When a K$_6$Cl$_5$Br(110) slab (P2/m) (11.8 Å film) is calculated with PBE, the electron affinity (EA) is 2.0 eV.